First-principles data

At the r2SCAN+rVV10 level, tetragonal (P42/nmc) ZrO2 with La on 12.5% of the cation sites, Ge on 6.25% of the cation sites and compensating vacancies on 3.12% of the O sites (stress-free, one quasi-random Zr26La4Ge2O62 cell) (remark: not checked against measurements; the tetragonal cell is distorted, and is tetragonal only on average) shows a tr(ε<sub>∞</sub>)/3 of 4.92.